Compound; Symmetry; System; Method; Remark; Result
Al interstitial in a-Ru50Ta50; -; initially placed in the largest voids and relaxed, averaged over sites; r2SCAN meta-GGA; "not checked against measurements; a learned potential made the glass"; "incorporation energy with respect to bulk Al -0.41 eV; saddle-point solution energy of the lowest-barrier hop vs. bulk Al 0.97 eV"
W interstitial in a-TaC; -; initially placed in the largest voids and relaxed, averaged over sites; RPBE on r2SCAN geometries; "not checked against measurements; a learned potential made the glass; the glass settled further at some sites"; incorporation energy with respect to bulk W -0.18 eV
Ti2CN; I41/amd; interstitial Co, an ordered alloy; optB86b-vdW on r2SCAN geometries; not checked against measurements; E_sol(Co) vs. bulk Co 5.31 eV
AuAl2; Fm-3m; N trapped at a vacancy of Au, N next to 4 Al, including the vacancy's formation, N taken from NH3 with release of H2, removed Au referred to the pure element; r2SCAN+rVV10 on rescaled r2SCAN geometries; not checked against measurements; "solution energy without ZPE correction 2.85 eV; dissolution energy with r2SCAN zero-point correction 2.41 eV"
CoAl; Pm-3m; F trapped at a vacancy of Al, F next to 4 Al and 1 Co, one Co atom moved from its own site to a site of Al, including the vacancy's formation, F taken from F2 gas, removed Al referred to the pure element; r2SCAN+rVV10 on rescaled r2SCAN geometries; "not checked against measurements; run without spin, though r2SCAN would give the crystal moments; run without spin, though it lies lower with spin"; "solution energy without ZPE correction 2.05 eV; dissolution energy with r2SCAN zero-point correction 2.05 eV"
Ta4N3; I4/mmm; Ru on Ta's site, an ordered alloy, the lowest of the inequivalent sites, rich limits set by the pure elements or spontaneous vacancies, ignoring other compounds; optB86b-vdW on r2SCAN geometries; not checked against measurements; "solution energy of Ru under Ta-rich conditions, relative to bulk Ru 2.04 eV; solution energy of Ru under N-rich conditions, relative to bulk Ru 1.25 eV"
Ti2N; P42/mnm; interstitial Ni; r2SCAN meta-GGA; not checked against measurements; E_sol(Ni) vs. bulk Ni 2.55 eV
Al3Ti; I4/mmm, No. 139; nitrogen trapped by the titanium vacancy, N coordination: 4 Al + 1 Ti, incl. E_f of the Ti vacancy, μ_N from N2(g), μ_Ti from elemental Ti; r2SCAN+rVV10 on rescaled r2SCAN geometries; not checked against measurements; "solution energy without ZPE correction 1.60 eV; dissolution energy with r2SCAN zero-point correction 1.61 eV"